Calculated properties

With HSE, we obtain for V_{Al} in theta-alumina (charge 0, spin 3/2, on the Al site with 4 O at a mean 1.77 Å, about C2 symmetry, nucleus: O with 2 Al at 1.90 Å, with the most spin, mean of 2 alike) (remark: the ground state is unsure) a PAW-sphere p spin population of the atom of 0.714 electrons.

With HSE, we obtain for Sn_{Si} in alpha-quartz silica (charge -1, spin 1/2, about C1 symmetry, nucleus: O with 2 Si at 1.61 to 1.62 Å, 3.33 Å from the atom with the most spin) (remark: a lower, rearranged state exists) a PAW-sphere p spin population of the atom of 0.007 electrons.

Calculations on the N_{O}–Fᵢ center in monoclinic hafnium oxide (charge -1, spin 1/2, on the O site with 3 Hf at a mean 2.08 Å, about C1 symmetry, nucleus: N with 3 Hf at 2.10 to 2.15 Å and 1 F at 2.15 Å, part of the defect and with the most spin) with HSE (remark: this charge is never the stable one) yield a PAW-sphere p spin population of the atom of 0.527 electrons.

Calculations on O_{N} in Si₂N₂O (disilicon dinitride oxide) [Cmc2₁] (charge 0, spin 1/2, about C1 symmetry, nucleus: O with 2 Si at 1.62 to 1.63 Å, 1.62 Å from the atom with the most spin) with HSE (remark: this charge is never the stable one) yield a PAW-sphere p spin population of the atom of 0.063 electrons.

With HSE, we obtain for Feᵢ in beta-silicon nitride [P6₃/m] (charge -2, spin 1, about Cs symmetry, nucleus: N with 3 Si at 1.70 to 1.89 Å and 1 Fe at 2.37 Å, 2.37 Å from the atom with the most spin, mean of 2 alike) a PAW-sphere p spin population of the atom of 0.009 electrons.

Calculations on the V_{Zn}–Hᵢ center in zincite (zinc oxide) (charge +1, spin 1, about Cs symmetry, nucleus: O with 3 Zn at 2.01 to 2.02 Å, with the most spin, mean of 2 alike) with HSE yield a PAW-sphere p spin population of the atom of 0.671 electrons.

Calculations on the Sn_{Ga}–Oᵢ center in InGaZnO₄ (IGZO) [P2/m] (Ga and Zn ordered in rows, charge 0, spin 1/2, about C1 symmetry, nucleus: O with 1 Ga at 1.96 Å and 3 In at 2.14 to 2.32 Å, 2.38 Å from the atom with the most spin) with HSE (remark: this charge is never the stable one) yield a PAW-sphere p spin population of the atom of 0.080 electrons.